When KF (Fm-3m) is measured, the band gap is 10.7 eV (rocksalt). When rock-salt potassium fluoride is calculated with GW (G0W0 from PBE), the calculated band gap is 9.85 eV. When tolbachite (cupric chloride) in C2/m, monoclinic is calculated with vdW-DF2 (remark: doubtful; without LO-TO splitting), the top optical phonon is 253 cm-1. When Al2 As1 Sb1 in R3m, rhombohedral is calculated with PET-MAD-S 1.6 (machine-learned potential), the elastic constant C44 is 29.54 GPa, the Poisson's ratio (Hill average) is 0.267, the Vickers hardness (empirical estimate) is 4.810 GPa, the longitudinal speed of sound in a polycrystal is 5.020 km/s, the transverse speed of sound in a polycrystal is 2.830 km/s and the elastic Debye temperature is 315.7 K. When a 2D sheet of cobalt dichloride is calculated with PBE, the largest spin moment on one atom is 2.511 μB. We ran r²SCAN on T-lanthanum copper oxide in I4/mmm, tetragonal and found that its density of states within about 0.4 eV of the Fermi level is 0.147 states/eV per atom. We ran ADP (force field) on ZrNb3 in Cmmm (+2.4% biaxial strain in the (001) plane) (remark: doubtful: it relaxed to a cell whose proportions differ from the given one's by over 8%) and found that its energy relative to the unstrained cell is 13.88 meV/atom and its mean in-plane stress, positive in tension is 4.852 GPa. When GaScO3 in Cm is calculated with SevenNet-0+D3(BJ) (machine-learned potential), the energy of formation is -2.73 eV/atom. We ran PET-MAD-S 1.6+D3(BJ) (machine-learned potential) on Bi1 Ga1 Se2 Te1 in R3m, rhombohedral and found that its volume is 27.0 Å³/atom.